First-principles data

[r2SCAN meta-GGA] Sr2Pd2In(100) [C2/c, monoclinic]: surface energy = 0.72 J/m²
[r2SCAN meta-GGA] TaW6Mo2As [P4/nmm, tetragonal]: formation energy = -0.07 eV per atom
[r2SCAN meta-GGA] Ba3PH3 [R-3c, rhombohedral]: density = 4.04 g/cm³, cohesive energy = 3.10 eV/atom
[DFT (PBE)] BaIr2Ga2(001) [I4/mmm, tetragonal]: surface energy = 0.76 J/m²
[r2SCAN+rVV10] ordered In0.5Al0.5Cl2 [I4_1/a, tetragonal]: net magnetic moment = 0.00 μB per atom
[PET-OMat, on slabs that it relaxed and DFT didn't] NpOS [P4/nmm], face: (0 0 1): mean surface energy of the equilibrium shape, from slabs that a learned potential alone relaxed = 0.56 J/m², share of the equilibrium shape on its main form of face, from slabs that a learned potential alone relaxed = 51 %, flatness of the equilibrium shape, from slabs that a learned potential alone relaxed = 2.15, elongation of the equilibrium shape, from slabs that a learned potential alone relaxed = 1, sphericity of the equilibrium shape, from slabs that a learned potential alone relaxed = 0.81, share of the equilibrium shape on {001}, from slabs that a learned potential alone relaxed = 51 %
[HSE06 hybrid DFT] CuAuI2 [Cmme, orthorhombic]: calculated least direct gap = 2.57 eV
[r2SCAN+D4] ZrS2 [P6_3mc, hexagonal]: formation energy = -1.80 eV per atom [experiment: ZrS2 (trigonal, P-3m1): formation enthalpy -569 kJ/mol]
[r2SCAN meta-GGA] Sr2GaTaO6 [I4/m, tetragonal], neutral oxygen vacancy defect: change of the net moment by a vacancy = 0.00 μB
[r2SCAN] Ge co-doped with Ga (10^19.85 cm⁻³) and Sn (10^20.7 cm⁻³) and grown at 900 °C: log10 of the holes per cm³ = 19.85, supersaturation = -0.213 eV
[r2SCAN+rVV10, against HSE06's band edges] K2SiAs2 [Ibam, orthorhombic], substitutional germanium impurity at the arsenic site: defect's donor level, below the conduction-band bottom = 1.71 eV, dopant's acceptor level above the valence-band top = 0.99 eV, defect's deepest level, from the nearer band edge = 0.72 eV
[PBEsol] Si: silicon with 2 C, 1 Ge and 1 H added, and 1 Si removed, in charge state −1, structure d65a36: energy from the start = -1.46 eV